First-principles data

Q: What does r²SCAN with HSE06 band edges give for Sc on Hf's site in Li2HfF6 [P-31m] (in the growth that favours it most) (remark: further charges may be stable)?
A: The defect formation energy of the 0 charge state for E<sub>F</sub> at the valence band edge is 0.60 eV and the defect formation energy of the -1 charge state for E<sub>F</sub> at the valence band edge is 3.89 eV.

Q: What does r2SCAN meta-GGA give for recoil-free γ-ray resonance absorption by gold-197 in cubic V<sub>6</sub>NiAu intermetallic [Pm-3]?
A: The quadrupole splitting ΔE<sub>Q</sub> of Au is 0.01 mm/s, the main component V<sub>zz</sub> of the EFG tensor at Au is 0.086 ×10²¹ V/m² and the EFG asymmetry parameter η at the Au site is 0.00.

Task: estimate the r2SCAN meta-GGA result for Be2(BO3)F [R-3c] (at 600 K).
Answer: percent 4-phonon contribution to τ⁻¹ of heat-carrying phonons 20 and tunnelling contribution as a percentage of thermal conductivity 12

Q: What does r²SCAN+SOC give for tetragonal MnCoGa<sub>2</sub> intermetallic [P4/mmm]?
A: The Mn orbital magnetic moment (spin quantization axis along c) is 0.019 μ_B and the orbital contribution to the Mn magnetic moment with spins oriented along the a axis is 0.015 μ_B.

Task: estimate the r2SCAN meta-GGA result for recoil-free γ-ray resonance absorption by gold-197 in cubic gold tin antimonide Au<sub>4</sub>SnSb [F-43m].
Answer: quadrupole splitting ΔE<sub>Q</sub> of Au -2.92 mm/s, main component V<sub>zz</sub> of the EFG tensor at Au -27.5 ×10²¹ V/m² and EFG asymmetry parameter η at the Au site 0.00

Q: What does r2SCAN meta-GGA give for Sc4MnZn [P-1]?
A: The maximum sphere-projected spin moment is 3.71 μ_B.

Task: estimate the r²SCAN+SOC result for tetragonal Ni<sub>4</sub>Rh intermetallic [I4/mmm].
Answer: orbital contribution to the Rh magnetic moment with spins oriented along the a axis 0.065 μ_B

Q: What does r2SCAN meta-GGA give for orthorhombic copper germanium sulfide (Cu<sub>2</sub>GeS<sub>3</sub>) [Imm2]?
A: The rms atomic displacement of copper per Cartesian direction at 298 K is 0.118 Å, the rms atomic displacement of germanium per Cartesian direction at 298 K is 0.086 Å and the rms atomic displacement of sulfur per Cartesian direction at 298 K is 0.091 Å.